Simulation summary

- otherwise H-covered Si(001) with a (2×1) reconstruction, reaction GeCl4(g) → GeCl3* + Cl* (dissociative adsorption) at the two atoms of one dimer (bare Si and bare Si), surface supercell of 2.36 nm²: HSE06-D3(BJ)//r2SCAN+rVV10 (remark: not checked against measurements) adsorption energy before reaction (negative if bound) -0.58 eV, reaction energy (from the separated reactants to the product) -3.53 eV